DFT results

| Compound | System | Method | Remark | Solution energy relative to the elemental solute [eV] |
|---|---|---|---|---|
| WC-type NTa | dilute Zr_{Ta} center | r²SCAN | with a chemical potential of -1.59 eV for the replaced atom | -1.73 |